First-principles data

r2SCAN run on ZrTiCo2As2 (P-4m2) finished: lowest optical phonon at the zone centre (negative if imaginary) = 141.5 cm⁻¹, mean electronic relative permittivity = 17.47, long-wavelength refractive index (mean over directions) = 4.179
LDA run on AgScBr₄ (P2/m, No. 10) finished: lowest optical phonon at the zone centre (negative if imaginary) = 37.40 cm⁻¹
PET-OMat-S (machine-learned potential) run on C15 Al₂Sc, under biaxial strain of +1.5% in the (001) plane finished: lowest optical phonon at the zone centre (negative if imaginary) = 154.1 cm⁻¹
PET-OMat-S (machine-learned potential) run on Ni₃Pt₃Fe₂ (Pmm2, No. 25) finished: lowest optical phonon at the zone centre (negative if imaginary) = 81.23 cm⁻¹